First-principles data

Task: estimate the HSE06 result for ZrNb₄ (space group No. 166).
Answer: bulk modulus 154 GPa

Task: estimate the PBEsol result for ScIn2AlN4 (space group P2/m).
Answer: bulk modulus 203 GPa

Task: estimate the HISS result for YScCS (space group P-6m2).
Answer: bulk modulus 127 GPa

Q: What does MACE-MPA-0 (machine-learned potential) give for Sn5Si2C (space group Cmm2) (remark: doubtful: it relaxed to a cell whose proportions differ from the given one's by over 8%)?
A: The bulk modulus is 55 GPa.

Q: What does HSE06 give for ZnPtSb (space group No. 216)?
A: The bulk modulus is 120 GPa.

Task: estimate the PBEsol result for TiAuAl₂ (space group No. 123).
Answer: bulk modulus 136 GPa

Task: estimate the MACE-MPA-0+D3(BJ) (machine-learned potential) result for Cs₂NaTaSe₄ (space group No. 121).
Answer: bulk modulus 19 GPa

Task: estimate the PBEsol result for NbAl₅ (space group No. 167).
Answer: bulk modulus 112 GPa

Q: What does MACE-MPA-0 (machine-learned potential) give for ScIn₄N₅ (space group No. 119)?
A: The bulk modulus is 110 GPa.

Q: What does PBEsol give for Sc₂PbSnO₆ (space group No. 148)?
A: The bulk modulus is 133 GPa.

Q: What does PET-OMat-S (machine-learned potential) give for Al₄As₃Sb (space group No. 156)?
A: The bulk modulus is 60 GPa.

Q: What does PET-OMat-S (machine-learned potential) give for Hf₂V₂C₃N (space group No. 47)?
A: The bulk modulus is 246 GPa.

Task: estimate the PBEsol result for ZrCuIn (space group No. 186).
Answer: bulk modulus 114 GPa

Task: estimate the PET-OMat-S (machine-learned potential) result for Ba₄Mg₂AgAuSn₄ (space group No. 44).
Answer: bulk modulus 30 GPa

Task: estimate the PET-OMat-S (machine-learned potential) result for Na₂LaBiTe₂S₂ (space group No. 10).
Answer: bulk modulus 30 GPa

Q: What does HSE06 give for TaMoAuPt (space group No. 47)?
A: The bulk modulus is 254 GPa.

Task: estimate the PET-MAD-S 1.6 (machine-learned potential) result for MoNb₂TaC₄ (space group No. 47).
Answer: bulk modulus 253 GPa

Task: estimate the PET-OMat-S (machine-learned potential) result for IrNi₄ (space group No. 87).
Answer: bulk modulus 221 GPa

Task: estimate the PBEsol result for Pt₂CdAl (space group No. 123).
Answer: bulk modulus 177 GPa

Task: estimate the PET-OMAD-S (machine-learned potential) result for In₃GaAs₂Sb₂ (space group No. 25).
Answer: bulk modulus 48 GPa

Task: estimate the HSE06 result for ScPdCuGe₂ (space group No. 119).
Answer: bulk modulus 120 GPa

Task: estimate the r2SCAN result for Ba₂WO₅ (space group No. 15).
Answer: bulk modulus 93 GPa

Task: estimate the PET-MAD-S 1.6 (machine-learned potential) result for Mg₃Al₂O₆ (space group No. 160).
Answer: bulk modulus 162 GPa

Task: estimate the PET-OMat-S (machine-learned potential) result for CsMgInBr₂Cl₄ (space group No. 5).
Answer: bulk modulus 14 GPa

Task: estimate the PET-OMAD-S+D3(BJ) (machine-learned potential) result for Cs₂GeClBr₅ (space group No. 107).
Answer: bulk modulus 17 GPa

Q: What does PET-OMat-S (machine-learned potential) give for AuCu₄Pd (space group No. 216)?
A: The bulk modulus is 141 GPa.

Q: What does PBEsol give for Sr₂YAlAg₂Se₆ (space group No. 8)?
A: The bulk modulus is 57 GPa.

Task: estimate the PBEsol result for Ni₆Te₃Se (space group No. 146).
Answer: bulk modulus 112 GPa

Task: estimate the PET-OMat-S (machine-learned potential) result for CaNiMnGe₂ (space group No. 119).
Answer: bulk modulus 67 GPa

Q: What does PET-OMat-S (machine-learned potential) give for Nb2AlSiGe (space group Imm2)?
A: The bulk modulus is 147 GPa.

Task: estimate the SevenNet-0 (machine-learned potential) result for Pb₂AlNbO₆ (space group No. 225).
Answer: bulk modulus 166 GPa

Q: What does PET-MAD-S 1.6+D3(BJ) (machine-learned potential) give for Ga3Al4Sb7 (space group R3m)?
A: The bulk modulus is 52 GPa.